First-principles data

[PBEsol] orthorhombic Al5Ga2InN8 (Pmm2), neutral Al vacancy (site 3 of 4), 32-atom cell, from the pure elements (remark: doubtful): E_form = 6.87 eV
[LDA] orthorhombic Ni8SbSn2 (Immm), neutral Ni vacancy (10-fold site), 33-atom cell, from the pure elements (remark: doubtful: it includes the strain energy of another functional's geometry): E_form = 0.71 eV